Calculations on PdSi [No. 221] (at 3 GPa) with HSE06 (remark: doubtful: it includes the strain energy of another functional's geometry) yield an enthalpy relative to the Pnma structure of 289.6 meV/atom.